First-principles data

* monoclinic Ir2PdRuGe4 (space group Pm): GGA-PBE (remark: doubtful: it includes the strain energy of another functional's geometry) formation energy -0.32 eV per atom
* GaB3As2Sb2 (space group P3m1): GGA-PBEsol formation energy 0.21 eV per atom
* SnGe3Se4 (space group Pm): rSCAN (remark: doubtful: it includes the strain energy of another functional's geometry) formation energy -0.24 eV per atom
* Hf2ZrTiSi4 (space group Pm): PET-OMAD-S (machine-learned potential) formation energy -0.91 eV per atom
* tetragonal VO2 (space group I4/mmm): GGA-PBEsol formation energy -2.37 eV per atom [measured: VO2 (alpha, monoclinic, P21/c): formation enthalpy = -717.6 kJ/mol, or -2.479 eV/atom (298 K)]
* trigonal Al6AgCo3Pt2 (space group P-3m1): GGA-PBEsol (remark: doubtful: it includes the strain energy of another functional's geometry) formation energy -0.57 eV per atom
* hexagonal WTiS2Se2 (space group P-6m2): DFT-LDA (remark: doubtful: it includes the strain energy of another functional's geometry) formation energy -0.96 eV per atom
* trigonal VWS4 (space group P-3m1): PBE+D3(BJ) formation energy -0.98 eV per atom
* orthorhombic LiNb (space group Pmma): r2SCAN meta-GGA formation energy 0.49 eV per atom
* monoclinic W2SSe2Te (space group Cm): r2SCAN+rVV10 (remark: doubtful: it includes the strain energy of another functional's geometry) formation energy -0.53 eV per atom
* MgZnHgTe3 (space group C222): r2SCAN+D3(BJ)-ATM (remark: doubtful: it includes the strain energy of another functional's geometry) formation energy -0.57 eV per atom
* Ge2Sn2STe3 (space group Pmmm): GGA-PBE (remark: doubtful: it includes the strain energy of another functional's geometry) formation energy -0.15 eV per atom
* B4N3P (space group Pmm2): MACE-MPA-0 (machine-learned potential) (remark: doubtful: it includes the strain energy of another functional's geometry) formation energy -0.57 eV per atom
* orthorhombic ZrW2TiSi4 (space group Pmm2): DFT-LDA formation energy -0.31 eV per atom
* hexagonal NbTaN2 (space group P-6): r2SCAN meta-GGA formation energy -1.38 eV per atom
* hexagonal Ga2PCl (space group P-6m2): rev-vdW-DF2 formation energy -0.32 eV per atom
* rhombohedral Al2InScO6 (space group R3): GGA-PBE (remark: doubtful: it includes the strain energy of another functional's geometry) formation energy -2.69 eV per atom
* rhombohedral Mo3Ta5 (space group R32): PET-OMat-S (machine-learned potential) formation energy -0.02 eV per atom
* Ge2Sn5C5 (space group Cm): GGA-PBE formation energy 0.82 eV per atom
* monoclinic SnGeSi2O8 (space group C2): GGA-PBEsol (remark: doubtful: it includes the strain energy of another functional's geometry) formation energy -2.17 eV per atom
* tetragonal GaKSe2 (space group I-42d): PBEsol+D3 (remark: doubtful: it includes the strain energy of another functional's geometry) formation energy -0.95 eV per atom
* Au2CuClBr2 (space group P3m1): PET-OMat-S (machine-learned potential) formation energy -0.03 eV per atom
* O1-NiO2: DFT-LDA formation energy -0.95 eV per atom
* Ga3AlP4 (space group P-4m2): r2SCAN meta-GGA formation energy -0.58 eV per atom